Calculated properties

When a (001)-oriented surface of B27 titanium monosilicide (5.0 Å thick layer) is calculated with PBE, the work function Φ is 4.31 eV.
We ran optB86b-vdW on AgRh in P4/mmm, tetragonal and found that its volume is 15.4 Å3/atom.
We ran PBE on HfZrTiSiO₈ in I4̄m2, tetragonal and found that its E_f is -3.18 eV atom⁻¹.
We ran PET-OMat-S (machine-learned potential) on Ti on the W site (TiW) (next to 10 Si) in W₃MoGeSi₇ in Amm2, orthorhombic (1 in every 6 substituted) and found that its ΔE_sub is -0.38 eV.
When the (010) surface of Ga2Al3 in C2/m (7.4 Å film) is calculated with r2SCAN (remark: doubtful: it includes the strain energy of another functional's geometry), the E_surf is 0.78 J/m².
When a neutral O vacancy in cubic BaTiO3 in Pm-3m (35-atom cell, from the pure elements) is calculated with PBEsol, the ΔEf is 4.97 eV.
We ran PBE on a (110)-oriented surface of CsCl-type cesium iodide in Pm3̄m, cubic (16.5 Å thick layer) and found that its average nearest-neighbour interatomic distance is 3.999 Å, its slab thickness d between the centres of the outermost atoms is 13.18 Å and its separation of the closest pair of atoms is 3.964 Å.
We ran HSE06@PBE on a (111)-oriented surface of SrH₂ (strontium hydride) in Fm3̄m, cubic (6.8 Å thick layer) and found that its calculated band gap is 3.13 eV.
When cubic vanadium monocarbide is calculated with WC (remark: doubtful: it includes the strain energy of another functional's geometry), the E_f is -0.49 eV atom⁻¹. Experiment gives it a formation enthalpy of -100 kJ/mol (NaCl-type).
We ran PBE+D3(BJ) on a neutral Se antisite on the S site (SeS) (site 2 of 3) in W₂S₃Se in P3m1, trigonal (24-atom host supercell) and found that its calculated largest energy gap near the Fermi level is 0.806 eV and its calculated energy gap between occupied and unoccupied states is 0.806 eV.
We ran PBEsol on a (100)-oriented surface of LaNi₂Ge₂ in I4/mmm, tetragonal (8.3 Å thick layer) and found that its work function Φ is 3.96 eV.
We ran WC on Ag₂AlGaTe₄ in I4̄, tetragonal and found that its hole effective mass mh* harmonically averaged over directions is 0.137 mₑ.
When a (112̄0)-oriented surface of CSi₃ in R3m, rhombohedral (6.8 Å thick layer) is calculated with r2SCAN, the DOS near EF (about ±0.2 eV) is 0.196 states/eV per atom.
When a (010)-oriented surface of HfNbN₂ in C2/m, monoclinic (7.7 Å thick layer) is calculated with r2SCAN, the work function Φ is 4.06 eV.
We ran MACE-MPA-0 (machine-learned potential) on P on the Se site (PSe) (site 2 of 3) in ZrPt₂Se₆ in P3̄m1, trigonal (1 in every 24 substituted) (remark: doubtful: it includes the strain energy of another functional's geometry) and found that its ΔE_sub is 0.56 eV.
When Al on the Si site (AlSi) in TaSiC₂ in R3m, rhombohedral (1 in every 7 substituted) is calculated with WC, the DOS near EF (about ±0.4 eV) is 0.330 states/eV per atom.
When the (001) surface of bcc Fe in Im-3m (11.2 Å film) is calculated with PET-OMat-S (machine-learned potential), the E_surf is 2.67 J/m². In experiments on Fe (δ, Im-3m), the mean surface energy is 2.22 J/m² (high temperature, printed temperature unit doubtful).
When a (112̄0)-oriented surface of InAl₃N₄ in P3m1, trigonal (6.4 Å thick layer) is calculated with HSE06@PBE, the calculated band gap is 2.62 eV.
When Zr on the Hf site (ZrHf) in FeB-type hafnium monosilicide (1 in every 16 substituted) is calculated with PET-OMat-S (machine-learned potential), the ΔE_sub is -0.27 eV.
We ran PET-OMat-S (machine-learned potential) on a (010)-oriented surface of Ge₅C₃ in Cm, monoclinic (5.0 Å thick layer) and found that its E_surf is 0.28 J/m².
We ran PBEsol on As on the C site (AsC) (site 4 of 4) in Si₈C₅Ge₃ in P4̄, tetragonal (1 in every 10 substituted) (remark: doubtful) and found that its ΔE_sub is -0.76 eV.
When HgZn7Se8 in Pm is calculated with PBE, the average distance between Se and its 4 nearest neighbours is 2.515 Å.
We ran MACE-MPA-0 (machine-learned potential) on a neutral O interstitial (Oᵢ) in Ti₄GeSi₇ in C2, monoclinic (24-atom cell, μi = μi(pure element)) and found that its ΔEf is -1.29 eV.
When a (100)-oriented surface of AgCuS (silver copper sulfide) in Cmcm, orthorhombic (3.9 Å thick layer) is calculated with PBE, the ionization potential (IP) is 5.32 eV.
We ran PBEsol on B substituting for C in CO2 in P3121 (1 in 9) and found that its calculated largest energy gap near the Fermi level is 6.223 eV and its calculated energy gap between occupied and unoccupied states is 0.000 eV.
We ran PBEsol on a slab model of the (110) surface of LiAg (~11 Å thick) and found that its work function Φ is 3.60 eV.
We ran r2SCAN on Mn2SeTe in R3m (remark: not the ground state) and found that its largest on-site spin moment is 4.387 Bohr magnetons.
When a neutral vacant W site (VW) in WMoO₆ in P4mm, tetragonal (32-atom simulation cell, -1.6% equibiaxial strain parallel to (001)) is calculated with PBEsol, the average nearest-neighbor outward relaxation at the defect site is 0.074 Å and the largest displacement magnitude among host-lattice atoms is 0.450 Å.
When the (11-20) surface of In2GaAlSb4 in R3m (6.8 Å film) is calculated with PBE, the E_vac − E_CBM is 4.47 eV.
We ran PBEsol on In on the Ge site (InGe) (site 2 of 2) in a sheet of GeAsSe (1 in every 8 substituted) (remark: doubtful) and found that its total magnetic moment per cell is 1 Bohr magnetons.
When Si₃Ge₂Sn in P3m1, trigonal is calculated with PBEsol, the a-axis length is 4.026 Å and the c is 9.883 Å.
When a (111) film of La3Mg (about 12 Å thick, with Ag for the outermost La) is calculated with PBE, the work function Φ is 3.47 eV.